First-principles data

CaIn$_2$PbI$_5$Br (space group P1, #1) was studied in DFT-r2SCAN, where its mean interatomic distance between iodine and its 4 nearest neighbouring atoms equals 3.346 angstrom.

Ru$_2$Si (space group Fm$\bar{3}$m, #225) was studied in MS-B86bl, where its D(E) averaged from about 0.2 eV below to about 0.2 eV above E$_F$ equals 1.108 states/eV per atom, its average band velocity magnitude at E$_F$ equals 5.046 10⁵ m/s, its unscreened plasma energy averaged over polarisation directions equals 7.774 eV and its product of resistivity and electron mean free path, averaged over directions equals 4.883 10⁻¹⁶ Ω m².